DFT results

formula  system  theory  remark  result
the reaction CH3OH* → CH2OH* + H* on Rh(111) precovered with 1.9 acac per nm²  1.57 nm² cell, acac: acetylacetonate  r2SCAN+rVV10//rev-vdW-DF2  the same calculation in rev-vdW-DF2 missed its lab check on clean surfaces' barriers; the barrier may be too high, as the path starts above the reactants' lowest state; the slab's lower magnetic state isn't used  activation energy (Ea) relative to the adsorbed reactant state 0.84 eV; reverse barrier referenced to the products adsorbed separately 0.72 eV
dissociation step O2(a) → 2 O(a) over Ir(111) with an acac surface density of 3.1 nm⁻²  1.61 nm² cell, acac: acetylacetonate  RPBE//rev-vdW-DF2  the layer rearranges into a lower form than its reference; an adsorbed state may be short-lived; the layer has a lower arrangement that the search missed; counts from the reactant's rearranged layer; the search may have missed a lower arrangement of the layer  activation energy (Ea) relative to the adsorbed reactant state 0.09 eV
Zn(C2H5)2* dissociation into Zn(C2H5)* and C2H5* on O-precovered Ru(0001) (9.8 O/nm²)  lateral cell area: 1.02 nm²  r2SCAN+rVV10//rev-vdW-DF2  the same calculation in rev-vdW-DF2 missed its lab check on clean surfaces' barriers; it may split as it lands  activation energy (Ea) relative to the adsorbed reactant state 0.02 eV
dissociation step CO(a) → C(a) + O(a) on Mo(110) with a pre-existing adlayer of 6.2 Br atoms per nm²  lateral cell area: 1.12 nm²  RPBE//rev-vdW-DF2  the barrier may be too high, as the path starts above the reactants' lowest state  activation energy (Ea) relative to the adsorbed reactant state 1.42 eV; reverse barrier referenced to the products adsorbed separately 2.51 eV; change in apparent activation energy relative to the clean surface, both measured from the gas phase 0.49 eV
reaction Cu(hfac)(cod)* → Cu(cyclo[CCH2CH2CHCHCH2CH2CH])(hfac)* + H* on Al-terminated θ-CuAl2(001) precovered with 1.6 CH3CH(CH2)CH3 per nm²  1.83 nm² cell, cod: 1,5-cyclooctadiene, hfac: hexafluoroacetylacetonate  optB88-vdW//rev-vdW-DF2  the same calculation in rev-vdW-DF2 missed its lab check on clean surfaces' barriers; the surface itself rearranges; an adsorbed state may be short-lived; it may split as it lands; the layer has a lower arrangement that the search missed; the barrier may be too high, as the path starts above the reactants' lowest state; the barrier may be too low, as DFT didn't follow the whole path  activation energy (Ea) relative to the adsorbed reactant state 1.07 eV